DFT results

r²SCAN gives a neutral Li<sub>i</sub> center in K<sub>2</sub>PdO<sub>2</sub> in Cmc2<sub>1</sub>, no. 36 (supercell size: 30 atoms) a total magnetization of the cell of 1 Bohr magnetons and a maximum atom-resolved spin moment of 0.672 Bohr magnetons. GGA-PBEsol predicts that a neutral Rh vacancy in Ti2Ir3Rh3 in P-6m2 (24-atom cell) has an electronic density of states near the Fermi level (within about 0.4 eV) of 0.874 states/eV per atom.